{"formula": "PbZrSr2O6", "sg": "Pmm2, no. 25", "case": "lattice fixed to that of Sr2ZrTiO6", "xc": "DFT (PBE)", "average distance from each atom to its closest neighbor [Å]": 2.136, "mean distance between the lead site and the 5 closest atoms [Å]": 2.050}
{"formula": "Cs2AgLaCl6", "sg": "Fm-3m", "xc": "PET-OMAD-S (machine-learned potential)", "formation enthalpy [eV per atom]": -1.74}